zirconium tetrafluoride (I41/amd), Zr-site Bi, 1/8 substitution; DFT-LDA; net spin magnetic moment per cell: 1 μ_B; largest local spin magnetic moment μ_spin: 0.238 μ_B
AlIn6P5Sb2 (P1); HSE; calculated largest energy gap near the Fermi level: 0.835 eV; calculated HOMO-LUMO energy gap ΔEHL: 0.835 eV
Au9AgIn2 (P4/mmm), neutral Au vacancy (site 3 of 4), 24-atom cell, from the pure elements; r²SCAN; formation energy: 0.2 eV
La4Te2SeS (P2/m), P substituting for Se, 1 in 4; r²SCAN+D3(BJ) (remark: doubtful: the average over energy may be far from the value at the Fermi level itself, and can even change the other way); density of electronic states g(E) within roughly 0.4 eV on either side of the Fermi level: 0.465 states/eV per atom